{"formula": "orthorhombic BiBaO2Cl", "sg": "Cmcm, No. 63", "case": "p-type conduction", "xc": "HSE06+SOC", "maximum PF/τ at 300 K [×10¹⁰ W/(m K² s)]": 10, "maximum PF/τ at 600 K [×10¹⁰ W/(m K² s)]": 18, "maximum PF/τ at 900 K [×10¹⁰ W/(m K² s)]": 24}
{"formula": "rhombohedral PrBa2SbO6", "sg": "R-3, No. 148", "case": "for T = 300 K", "xc": "r²SCAN", "median free path ℓ of the phonons that carry heat [nm]": 1.6, "median speed of heat-carrying phonons [km/s]": 1.9, "median lifetime of heat-carrying phonons [ps]": 0.88}
{"formula": "ScP5", "sg": "P21/m", "case": "at 300 K", "xc": "r²SCAN", "size of cubic forces relative to harmonic forces in per cent for classical thermal motion": 16, "% of heat-carrying phonon scattering from 4ph processes": 5, "percentage of κ_lat carried by phonon coherences": 1}
{"formula": "orthorhombic ZnSiAsP", "sg": "I2_12_12_1, No. 24", "xc": "r²SCAN", "slope of Eg(T) at 300 K from lattice expansion alone [meV/K]": 0.01, "lattice expansion contribution to the zero-point renormalization of the band gap [meV]": 8, "band gap shift at 300 K due to zero-point and thermal lattice expansion [meV]": 9}
{"formula": "orthorhombic Cu2SiSe2S", "sg": "Cmc2_1, No. 36", "xc": "r²SCAN", "remark": "without LO-TO splitting", "highest Γ-point phonon frequency [cm-1]": 441}
{"formula": "orthorhombic TiAlFeO5", "sg": "Cmc2_1, No. 36", "case": "for T = 600 K", "xc": "r2SCAN+U", "size of cubic forces relative to harmonic forces in per cent for classical thermal motion": 18, "% of heat-carrying phonon scattering from 4ph processes": 13, "percentage of κ_lat carried by phonon coherences": 20}
{"formula": "orthorhombic Ag3NaO2", "sg": "Ibam, No. 72", "xc": "r²SCAN", "position of the strongest infrared absorption band [cm-1]": 477, "IR intensity of the most intense mode [km/mol]": 536, "IR intensity summed over all modes [km/mol]": 1543, "highest polar longitudinal optical phonon frequency [cm-1]": 544}
{"formula": "Ca2WO5", "sg": "C2", "xc": "r²SCAN", "average phonon frequency of the Ca atoms [cm-1]": 232, "average phonon frequency of the W atoms [cm-1]": 191, "average phonon frequency of the O atoms [cm-1]": 442}
{"formula": "BaSiTeO6", "sg": "P312", "case": "at 300 K", "xc": "r²SCAN", "upper cut-off frequency enclosing 50% of the integrated spectral thermal conductivity κ(ω) [cm-1]": 77, "upper cut-off frequency enclosing 90% of the integrated spectral thermal conductivity κ(ω) [cm-1]": 212}
{"formula": "monoclinic ZnMg2S3", "sg": "Cc, No. 9", "case": "n-type carriers", "xc": "r2SCAN+SOC", "Seebeck coefficient (1e+18 cm⁻³ doping, 600 K) [μV K⁻¹]": -411, "Seebeck coefficient (1e+19 cm⁻³ doping, 600 K) [μV K⁻¹]": -220, "Seebeck coefficient (1e+20 cm⁻³ doping, 600 K) [μV K⁻¹]": -79}
{"formula": "trigonal Y2CF2", "sg": "P-3m1, No. 164", "case": "p-type conduction", "xc": "HSE06+SOC", "Seebeck coefficient (1e+18 cm⁻³ doping, 300 K) [μV K⁻¹]": 726, "Seebeck coefficient (1e+19 cm⁻³ doping, 300 K) [μV K⁻¹]": 527, "Seebeck coefficient (1e+20 cm⁻³ doping, 300 K) [μV K⁻¹]": 330, "Seebeck coefficient (1e+21 cm⁻³ doping, 300 K) [μV K⁻¹]": 142}
{"formula": "1T-ZrSe2", "sg": "P-3m1", "xc": "r²SCAN", "(∂Eg/∂T)_V at 300 K [meV/K]": -0.05, "electron-phonon zero-point renormalization of the band gap (fixed lattice) [meV]": -59, "explicit electron-phonon contribution to the Eg shift at 300 K (zero-point plus thermal) [meV]": -56}
{"formula": "GaAlTeS", "sg": "P3m1", "xc": "r2SCAN+rVV10 and r2SCAN", "position of the strongest infrared absorption band [cm-1]": 321, "IR intensity of the most intense mode [km/mol]": 815, "IR intensity summed over all modes [km/mol]": 1072, "highest polar longitudinal optical phonon frequency [cm-1]": 413}
{"formula": "Ca2ZnBiN", "sg": "P4/mmm", "xc": "r²SCAN", "rms vibrational amplitude of calcium in the c direction at 298 K [angstrom]": 0.097, "root-mean-square displacement of calcium perpendicular to the c axis at 298 K [angstrom]": 0.091, "rms vibrational amplitude of zinc in the c direction at 298 K [angstrom]": 0.078, "root-mean-square displacement of zinc perpendicular to the c axis at 298 K [angstrom]": 0.147, "rms vibrational amplitude of bismuth in the c direction at 298 K [angstrom]": 0.078, "root-mean-square displacement of bismuth perpendicular to the c axis at 298 K [angstrom]": 0.098}
{"formula": "SrTiRuO6", "sg": "P2", "xc": "HSE", "high-frequency dielectric constant": 7.82, "refractive index": 2.80, "birefringence δ": 1.482, "sub-bandgap reflectance": 0.224, "electronic polarizability [Å³ per formula unit]": 20.3}
{"formula": "orthorhombic tungsten dichloride dioxide", "sg": "Pmc2_1, No. 26", "case": "p-type conduction", "xc": "r2SCAN+SOC", "Seebeck coefficient (1e+18 cm⁻³ doping, 600 K) [μV K⁻¹]": 830, "Seebeck coefficient (1e+19 cm⁻³ doping, 600 K) [μV K⁻¹]": 632, "Seebeck coefficient (1e+20 cm⁻³ doping, 600 K) [μV K⁻¹]": 434, "Seebeck coefficient (1e+21 cm⁻³ doping, 600 K) [μV K⁻¹]": 240}
{"formula": "cubic Zr2Ac2O7", "sg": "Fd-3m, No. 227", "case": "for T = 300 K", "xc": "r²SCAN", "median free path ℓ of the phonons that carry heat [nm]": 26, "median speed of heat-carrying phonons [km/s]": 2.7, "median lifetime of heat-carrying phonons [ps]": 7.4}
{"formula": "Li2ZnGeO4", "sg": "Pc", "xc": "r²SCAN", "one-dimensional r.m.s. amplitude of vibration of lithium atoms at 298 K [angstrom]": 0.104, "one-dimensional r.m.s. amplitude of vibration of zinc atoms at 298 K [angstrom]": 0.085, "one-dimensional r.m.s. amplitude of vibration of germanium atoms at 298 K [angstrom]": 0.071, "one-dimensional r.m.s. amplitude of vibration of oxygen atoms at 298 K [angstrom]": 0.085}
{"formula": "monoclinic NaPr2S2O8F3", "sg": "C2/c, No. 15", "xc": "HSE", "high-frequency dielectric constant": 2.67, "refractive index": 1.63, "birefringence δ": 0.034, "sub-bandgap reflectance": 0.058, "electronic polarizability [Å³ per formula unit]": 17.2}
{"formula": "monoclinic MnY2F8", "sg": "C2/m, No. 12", "xc": "r2SCAN+U", "one-dimensional r.m.s. amplitude of vibration of yttrium atoms at 298 K [angstrom]": 0.074, "one-dimensional r.m.s. amplitude of vibration of manganese atoms at 298 K [angstrom]": 0.106, "one-dimensional r.m.s. amplitude of vibration of fluorine atoms at 298 K [angstrom]": 0.098}
{"formula": "trigonal La2TeS2", "sg": "P-3m1, No. 164", "xc": "r2SCAN+rVV10", "vibrational Helmholtz free energy at 50 K [meV atom⁻¹]": 27, "vibrational Helmholtz free energy at 100 K [meV atom⁻¹]": 22, "vibrational Helmholtz free energy at 200 K [meV atom⁻¹]": 0.0, "vibrational Helmholtz free energy at 298 K [meV atom⁻¹]": -34, "vibrational Helmholtz free energy at 600 K [meV atom⁻¹]": -180, "vibrational Helmholtz free energy at 1000 K [meV atom⁻¹]": -433}
{"formula": "tetragonal In3Hg2Ag3Te8", "sg": "P-4, No. 81", "case": "for T = 300 K", "xc": "r2SCAN+rVV10", "size of cubic forces relative to harmonic forces in per cent for classical thermal motion": 24, "% of heat-carrying phonon scattering from 4ph processes": 37}
{"formula": "tetragonal calcium hydride iodide", "sg": "P4/nmm, No. 129", "xc": "r2SCAN+rVV10 and r2SCAN", "average LO phonon energy [meV]": 42}
{"formula": "UP2S6", "sg": "P42/m", "case": "at 300 K", "xc": "r2SCAN+rVV10", "median free path ℓ of the phonons that carry heat [nm]": 71, "median speed of heat-carrying phonons [km/s]": 2.0, "median lifetime of heat-carrying phonons [ps]": 28}
{"formula": "hexagonal molybdenum ditelluride", "sg": "P-6m2, No. 187", "xc": "r2SCAN+rVV10", "average phonon frequency of the Mo atoms [cm-1]": 205, "average phonon frequency of the Te atoms [cm-1]": 135}
{"formula": "Tl3AsSe3", "sg": "R3m", "xc": "r2SCAN+rVV10", "vibrational Helmholtz free energy at 50 K [meV atom⁻¹]": 13, "vibrational Helmholtz free energy at 100 K [meV atom⁻¹]": 2, "vibrational Helmholtz free energy at 200 K [meV atom⁻¹]": -37, "vibrational Helmholtz free energy at 298 K [meV atom⁻¹]": -87, "vibrational Helmholtz free energy at 600 K [meV atom⁻¹]": -284, "vibrational Helmholtz free energy at 1000 K [meV atom⁻¹]": -606}
{"formula": "cubic NiNaH3", "sg": "Pm-3m, No. 221", "xc": "r2SCAN+U and HSE06", "high-frequency dielectric constant": 6.72, "vibrational part of the static dielectric constant": 2.45, "refractive index": 2.59, "birefringence δ": 0.000, "sub-bandgap reflectance": 0.196, "electronic polarizability [Å³ per formula unit]": 6.25}
{"formula": "tetragonal ZnCaSbF", "sg": "P4/nmm, No. 129", "case": "for T = 300 K", "xc": "r²SCAN", "size of cubic forces relative to harmonic forces in per cent for classical thermal motion": 24, "% of heat-carrying phonon scattering from 4ph processes": 15, "percentage of κ_lat carried by phonon coherences": 10}
{"formula": "monoclinic V3RbO8", "sg": "P2_1/m, No. 11", "case": "n-type carriers", "xc": "r2SCAN+SOC", "maximum PF/τ at 300 K [×10¹⁰ W/(m K² s)]": 6.6, "maximum PF/τ at 600 K [×10¹⁰ W/(m K² s)]": 10, "maximum PF/τ at 900 K [×10¹⁰ W/(m K² s)]": 11}
{"formula": "YIr2Si2", "sg": "I4/mmm", "xc": "r²SCAN", "maximum phonon wavenumber [cm-1]": 487, "mean phonon frequency [cm-1]": 228, "Debye temperature ΘD based on the mean phonon frequency ⟨ω⟩ [K]": 438, "largest phonon band gap [cm-1]": 146, "zero-point vibrational energy [meV atom⁻¹]": 42.4, "specific isochoric heat capacity cv at T = 298 K [J/(g K)]": 0.209}
{"formula": "tetragonal ScBaO2F", "sg": "P4/mmm, No. 123", "xc": "r²SCAN", "position of the strongest infrared absorption band [cm-1]": 249, "IR intensity of the most intense mode [km/mol]": 1944, "IR intensity summed over all modes [km/mol]": 4566, "highest polar longitudinal optical phonon frequency [cm-1]": 655}
{"formula": "tetragonal Al4AuPt", "sg": "P4/mmm, No. 123", "xc": "r²SCAN", "Tc (μ* = 0.10) [K]": 0.61, "Tc (μ* = 0.16) [K]": 0.00}